According to r²SCAN, the 99Ru Mössbauer spectrum of Ruddlesden-Popper Ru3Sr4O10 (I4/mmm, #139) has a mean isomer shift δ with respect to metallic ruthenium of -0.30 mm/s.

According to r²SCAN, the 99Ru Mössbauer spectrum of Hf2NbRu3 (P4/mmm) has a mean isomer shift δ with respect to metallic ruthenium of -0.06 mm/s.

At the r²SCAN level, the 99Ru Mössbauer spectrum of Ba2Ru3O8 (C2/m) shows a mean isomer shift δ with respect to metallic ruthenium of -0.26 mm/s.

At the r²SCAN level, the 99Ru Mössbauer spectrum of AuRu5Sc6 (Immm, #71) shows a mean isomer shift δ with respect to metallic ruthenium of -0.14 mm/s.